Calculated properties

| formula | space group | theory | result |
|---|---|---|---|
| C7H15BrN2O | P21 | r2SCAN with spin–orbit coupling | valence-band spin splitting 2 meV; valence-band linear Rashba/Dresselhaus spin-splitting coefficient 0.06 eV Å; spin-orbit-induced spin splitting in the conduction band 0.00 meV |
| monoclinic Na2P4SnZn3 | Cm | r2SCAN with spin–orbit coupling | valence-band spin splitting 0.00 meV; spin-orbit-induced spin splitting in the conduction band 0.00 meV; conduction-band spin-splitting coefficient α 0.10 eV Å |